Calculated properties

Crystal  Space group  Method  Result
NaMg2InSe4  #40  PBEsol  median optical excitation energy 5.300 eV
wurtzite BeSe  #186  DD-RSH-CAM  median optical excitation energy 7.932 eV
cubic BP  -  HSE06  median optical excitation energy 7.235 eV
Mg3Cd2BeS3Te3  #8  r²SCAN50  median optical excitation energy 8.842 eV
LaBiO4  #15  r2SCAN  median optical excitation energy 7.048 eV
FrLi2AgS2  #12  PBE0  median optical excitation energy 7.509 eV
PdPtSi2S6  #8  TASK  median optical excitation energy 6.330 eV
Sr2InGa3S8  #16  DD-r²SCANH  median optical excitation energy 7.986 eV
BaLuAgS3  #63  HSE06  median optical excitation energy 6.353 eV
Bi2YInO6  Pc  HSE06  median optical excitation energy 7.623 eV
RbCsAu4AsP  #22  HSE06  median optical excitation energy 3.152 eV
SnS  P21/m  rev-vdW-DF2  median optical excitation energy 2.514 eV
Ag2Al2SSe3  C2  r2SCAN  median optical excitation energy 6.081 eV
ZnAg2SiS4  Fmm2  r2SCAN  median optical excitation energy 6.363 eV
Cd2HfTiO6  #146  r2SCAN  median optical excitation energy 7.481 eV; energy relative to the composition-weighted average of CdHfO3 and CdTiO3 in their R-3 forms 5.578 meV per atom
Li3BiO4  #69  r2SCAN  median optical excitation energy 6.122 eV
Cd2Ta2O7  #12  HSE06+BSE  median optical excitation energy 7.853 eV
ordered SnSe0.25S0.75  #8  M06-SX  median optical excitation energy 3.289 eV
Sr3Nb2O8  R-3m  HSE06  median optical excitation energy 10.42 eV
MgGeP2  #43  HSE06  median optical excitation energy 5.389 eV
CsSr2SbO5  #71  HSE12  median optical excitation energy 11.60 eV
CaTeMoO6  #113  rev-vdW-DF2  median optical excitation energy 6.523 eV
Zn4Sb3PI4  #8  rev-vdW-DF2  median optical excitation energy 3.901 eV; energy relative to the composition-weighted average of ZnSbI and ZnPI in their Cmcm forms 1.254 meV per atom
ordered MgTe0.25Se0.75  #221  HSE06  median optical excitation energy 6.245 eV; energy relative to the composition-weighted average of MgSe and MgTe in their Fm-3m forms 46.38 meV per atom